First-principles data

crystal, symmetry, method, result
LiCuI2, #31, PET-OMAD-S (machine-learned potential), atomic volume 28.8 Å^3/atom
MgZnSe2, #156, MACE-MPA-0 (machine-learned potential), G_VRH 19.84 GPa; E_Hill 52.53 GPa; second-order elastic constant C11 79.00 GPa; second-order elastic constant C12 39.52 GPa; second-order elastic constant C13 30.53 GPa; second-order elastic constant C33 87.71 GPa